First-principles data

- CsZr12Si12Sb8Te4 (space group Fmmm): r²SCAN+rVV10 volumetric mass density 5.70 g/cc, energy relative to the most stable decomposition products 38 meV/atom, cohesive energy 5.14 eV atom⁻¹, total DOS at the Fermi energy 0.23 per eV per atom